First-principles data

[r2SCAN] Lu2In2S (R-3m, no. 166): electronic DOS in a window of about ±0.2 eV centered on the Fermi energy = 0.511 states/eV per atom
[PBEsol] V2IrCu (P4/mmm): electronic DOS in a window of about ±0.2 eV centered on the Fermi energy = 1.236 states/eV per atom, average Fermi velocity = 3.273 10⁵ m/s, shear modulus (VRH average) = 86.78 GPa, Young's modulus (Voigt–Reuss–Hill average) = 230.7 GPa, stiffness matrix element C11 = 392.4 GPa, stiffness matrix element C12 = 104.8 GPa
[PET-OMAD-S+D3(BJ) (machine-learned potential)] Ba3SrC8 (C2, no. 5), applied [100]–[010] shear of +1.8%: strain-induced change in total energy = 0.736 meV atom⁻¹, shear stress τ = 0.598 GPa
[RS-DDH] CsRbBi2S4 (C2), +1.2% shear strain between [100] and [010]: calculated smallest direct gap = 3.340 eV